DFT results

compound  symmetry  case  method  remark  total magnetic moment per atom [μ_B/atom]
rhombohedral Co2Ni3Pd2(11-20) slab  R3m, rhombohedral  5.1 Å thick  PBEsol  -  0.92
cubic F6KRe  Fm-3m, cubic  -  PBEsol  -  0.25
TiVO4  -  (110) film, about 14 Å thick ({112} on the underlying tetragonal axes), with Se for the outermost O  PBEsol  -  0.15
orthorhombic AgNiPt4Rh3  Fmm2, orthorhombic  -  r2SCAN+rVV10  -  0.61
tetragonal CrNb4Si3(101) slab  I4/mcm, tetragonal  6.6 Å thick  PBEsol  doubtful  0.15
trigonal CoFe5(11-20) slab  P-3m1, trigonal  7.9 Å thick  HSE06  -  2.69
hexagonal Au3Mn(0001) slab  P63/mmc, hexagonal  7.0 Å thick  PBEsol  not the ground state  1.18
CoIr4  -  slab model of the (0001) surface, ~11 Å slab cut parallel to {111} of the cubic parent structure, with Rh occupying the outermost Ir sites  PBEsol  -  0.36
monoclinic ClEuO3Ti(110) slab  C2/m, monoclinic  10.7 Å thick  HSE06  -  1.00
NpCl3  P63/m  (0001) surface, 6.3 Å film  PBEsol  -  1.00
tetragonal FeZn2(110) slab  I4/mmm, tetragonal  5.5 Å thick  r²SCAN  -  0.89
Fe3PtNi2  -  (110) film, about 7 Å thick (on the ordered crystal's own axes)  HSE06  -  1.94
orthorhombic Co5IrSc6(010) slab  Cmmm, orthorhombic  6.6 Å thick  PBEsol  doubtful  0.00
NpPd2Si2  I4/mmm  (100) surface, 4.0 Å film  PBEsol+SOC  not the ground state; doubtful: differences from other cells or methods may come from unequal k-meshes, smearings or other settings  0.74
CdCo2F6  P-31m  (10-10) surface, 17.9 Å film  PBEsol  -  0.67
VAlFe2  F222  -  PBEsol  doubtful  0.33